DFT results

| compound | symmetry | system | method | stiffness matrix element C33 [GPa] | stiffness matrix element C44 [GPa] | VRH Poisson's ratio | vL (polycrystal) [km/s] | transverse wave speed cT in a polycrystalline solid [km/s] | θD^el [K] |
|---|---|---|---|---|---|---|---|---|---|
| Cs2KSnOF5 | I4mm | - | DFT-HSE06 | 43.39 | 14.68 | 0.269 | 3.385 | 1.903 | 231.5 |
| hexagonal Al3Pd2Sc | #191 | - | DFT-PBEsol | 286.5 | 71.75 | 0.264 | 6.238 | 3.534 | 460.5 |
| hexagonal Y2Mg2O5 | #194 | constrained to the Mg2Sc2O5 lattice | DFT-r2SCAN | 305.6 | 40.10 | 0.413 | 7.741 | 2.981 | 436.7 |
| rhombohedral Al3In4P6Sb | #160 | constrained to the In4Ga3P6Sb lattice | DFT-r2SCAN | 141.6 | 33.04 | 0.277 | 5.470 | 3.039 | 346.5 |
| tetragonal CuIrTi2Hf2 | #123 | - | DFT-PBEsol | 209.9 | 90.55 | 0.300 | 4.630 | 2.473 | 322.9 |
| Y2CoIn8 | P4/mmm | - | DFT-PBEsol | 120.6 | 32.28 | 0.282 | 3.900 | 2.148 | 253.3 |
| trigonal Ni2LuMgP2 | #164 | - | DFT-PBEsol | 101.7 | 40.05 | 0.299 | 5.053 | 2.704 | 365.1 |
| MnPd8 | I4/mmm | - | DFT-PBEsol | 236.8 | 96.72 | 0.349 | 4.899 | 2.359 | 324.2 |